the aqueous cleavage of the Zr-O bond of Zr(OH)3-OZr(OH)3 (a cluster model of ZrO2) by HF, 2 further explicit waters, etchant at 1 mol/L, a path on which the metal first binds the new group
functional: LC-ωPBE-D3(BJ)/SMD//B3LYP-D4
remark: this method missed its lab check; the change with temperature is unreliable; the metal has fewer neighbors than in many solids, so may react far more easily than its film; the metal may hold too few waters; ωB97M-V's barriers on metals are below measured ones; forms with a further bridge, which can be much lower, were left out
lg(k/s⁻¹) per bond from Eyring theory at 80 °C and c(etchant) = 1 mol/L: 5.3

oxidation of the Si-Si bond in the silicon cluster model Si(SiH3)(OH)2-SiH3 by H2O2 in aqueous solution, 1 mol/L etchant, direct one-step oxidation, no extra explicit H2O
functional: DLPNO-CCSD(T)/CBS//B3LYP-D4 plus ωB97M-V/SMD solvation
remark: this method missed its lab check; the change with temperature is unreliable
lg(k/s⁻¹) per bond from Eyring theory at 80 °C and c(etchant) = 1 mol/L: -5.1

oxidation of the Ge–H bond in the SiGe cluster model GeH(SiH3)2–H by H2SO5 in aqueous solution, +3 explicit H2O, [preassociated etchant] = 1 M, one-step oxidation
functional: LC-ωPBE-D3(BJ)/SMD//B3LYP-D4
remark: this method missed its lab check; the change with temperature is unreliable; B3LYP-D4 and ωB97M-V disagree, so the saddle may be misplaced; ωB97M-V's barriers for Ge and SiGe are far above those from measured etch rates
log10 of the pseudo-first-order Eyring rate constant per bond in s⁻¹ at 80 °C and 1 mol/L preassociated etchant: -10.1
log10 of the pseudo-first-order Eyring rate constant per bond in s⁻¹ at 130 °C and 1 mol/L preassociated etchant: -8.3

the aqueous cleavage of the Si-Si bond of SiH3-SiH3 (a cluster model of silicon) by OH⁻, 4 further explicit waters, etchant at 1 mol/L, associative path
functional: DLPNO-CCSD(T)/CBS//B3LYP-D4 plus ωB97M-V/SMD solvation
remark: this method missed its lab check; the change with temperature is unreliable
lg(k/s⁻¹) per bond from Eyring theory at 80 °C and c(etchant) = 1 mol/L: 4.1

F⁻-mediated splitting of WO2(OH)-OWO2OH (WO3 model cluster) at its W–O bond under aqueous conditions, 6 additional explicit water molecules, 1 M etchant, pathway in which the metal first binds the incoming group
functional: ωB97M-V/C-PCM//B3LYP-D4
remark: this method missed its lab check; the change with temperature is unreliable; the metal has fewer neighbors than in many solids, so may react far more easily than its film; the metal may hold too few waters; ωB97M-V's barriers on metals are below measured ones; forms with a further bridge, which can be much lower, were left out
lg(k/s⁻¹) per bond from Eyring theory at 80 °C and c(etchant) = 1 mol/L: 6.8

reaction of the OH⁻ anion with Si(OH)3–OSiH3 (model compound for SiO2) that cleaves the Si–O linkage in water, plus 6 explicit H2O, etchant conc. 1 M, proceeding associatively
functional: ωB97M-V/C-PCM//B3LYP-D4
remark: this method missed its lab check; the change with temperature is unreliable
lg(k/s⁻¹) per bond from Eyring theory at 80 °C and c(etchant) = 1 mol/L: 4.4

aqueous oxidation of the Si-H bond in SiH3-H by H2O2 with HF, +3 explicit H2O, [preassociated etchant] = 1 M, one-step oxidation
functional: LC-ωPBE-D3(BJ)/SMD//B3LYP-D4
remark: this method missed its lab check; the change with temperature is unreliable
log10 of the pseudo-first-order Eyring rate constant per bond in s⁻¹ at 80 °C and 1 mol/L preassociated etchant: -11.5

the aqueous cleavage of the Si-N bond of Si(SiH3)2(NH2)-NHSiH3 (a cluster model of silicon-rich nitride) by HF, 3 further explicit waters, etchant at 1 mol/L, associative path
functional: r²SCAN-D4/SMD//B3LYP-D4
remark: this method missed its lab check; the change with temperature is unreliable; probably overstates the barrier, as another protonated group would leave first; a lower path may exist; ωB97M-V's Si-N barriers are far below those from measured etch rates
lg(k/s⁻¹) per bond from Eyring theory at 80 °C and c(etchant) = 1 mol/L: 3.7

neutral hydrolysis of the Si-O bond of Si(C6H5)(OH)2-OSiH3 in water (cluster model of a low-k film or silane monolayer), microsolvated by 3 additional waters, in pure water, associative channel
functional: r²SCAN-D4/SMD//B3LYP-D4
remark: this method missed its lab check; the change with temperature is unreliable
per-bond log10 TST rate (rate in s⁻¹) in water alone at T = 80 °C: 0.1
per-bond log10 TST rate (rate in s⁻¹) in water alone at T = 160 °C: 0.7

hydrolysis of the V–O bond in the V2O5 cluster model VO(OH)2-OVO(OH)2 by H2O in aqueous solution, hydrolysis in pure water, 3 additional explicit water molecules
functional: ωB97M-V/C-PCM//B3LYP-D4
remark: this method missed its lab check; the change with temperature is unreliable; the metal has fewer neighbors than in many solids, so may react far more easily than its film; the metal may hold too few waters; ωB97M-V's barriers on metals are below measured ones; forms with a further bridge, which can be much lower, were left out
per-bond log10 TST rate (rate in s⁻¹) in water alone at T = 80 °C: 3.8
per-bond log10 TST rate (rate in s⁻¹) in water alone at T = 160 °C: 3.6

reaction of the HF2⁻ anion with SiF3–OSi(OH)F2 (model compound for SiO2) that cleaves the Si–O linkage in water, plus 3 explicit H2O, etchant conc. 1 M, proceeding associatively
functional: r²SCAN-D4/SMD//B3LYP-D4
remark: this method missed its lab check; the change with temperature is unreliable
lg(k/s⁻¹) per bond from Eyring theory at 80 °C and c(etchant) = 1 mol/L: 8.8

Ge-Ge bond of the germanium cluster model GeH(GeH3)2-GeH3 undergoing oxidation by H2O2 plus HF in aqueous solution, +3 explicit H2O, [preassociated etchant] = 1 M, one-step oxidation
functional: ωB97M-V/C-PCM//B3LYP-D4
remark: this method missed its lab check; the change with temperature is unreliable; B3LYP-D4 and ωB97M-V disagree, so the saddle may be misplaced; probably too high, as this functional overestimates saddles with a long O-O bond; ωB97M-V's barriers for Ge and SiGe are far above those from measured etch rates
log10 of the pseudo-first-order Eyring rate constant per bond in s⁻¹ at 80 °C and 1 mol/L preassociated etchant: -12.8

the aqueous oxidation of the Si-C bond of Si(OSiH3)(OH)2-CH3 (a cluster model of a low-k organosilicate) by H2O2, 3 further explicit waters, etchant at 1 mol/L, multistep oxidation
functional: ωB97M-V/C-PCM//B3LYP-D4
remark: this method missed its lab check; the change with temperature is unreliable; probably too high, as this functional overestimates saddles with a long O-O bond
lg(k/s⁻¹) per bond from Eyring theory at 80 °C and c(etchant) = 1 mol/L: -14.3

aqueous reaction SiH(OH)2-NHSiH3 + H2F3⁻ (Si–N scission, SiN_x cluster model), plus 3 explicit H2O, etchant conc. 1 M, proceeding associatively
functional: ωB97M-V/C-PCM//B3LYP-D4
remark: this method missed its lab check; the change with temperature is unreliable; ωB97M-V's Si-N barriers are far below those from measured etch rates
lg(k/s⁻¹) per bond from Eyring theory at 80 °C and c(etchant) = 1 mol/L: 3.4

the aqueous cleavage of the Sn-O bond of Sn(OH)2F-OSn(OH)3 (a cluster model of SnO2) by OH⁻, 3 further explicit waters, etchant at 1 mol/L, hydrolysis
functional: r²SCAN-D4/SMD//B3LYP-D4
remark: this method missed its lab check; the change with temperature is unreliable; the metal has fewer neighbors than in many solids, so may react far more easily than its film; the metal may hold too few waters; ωB97M-V's barriers on metals are below measured ones; forms with a further bridge, which can be much lower, were left out
lg(k/s⁻¹) per bond from Eyring theory at 80 °C and c(etchant) = 1 mol/L: 5.6

Si-H bond of Si(OSiH3)3-H, a model cluster for native silicon oxide, oxidized by aqueous Br2, concerted oxidation with 3 additional explicit waters, etchant concentration 1 mol L⁻¹
functional: r²SCAN-D4/SMD//B3LYP-D4
remark: this method missed its lab check; the change with temperature is unreliable
lg(k/s⁻¹) per bond from Eyring theory at 80 °C and c(etchant) = 1 mol/L: 2.8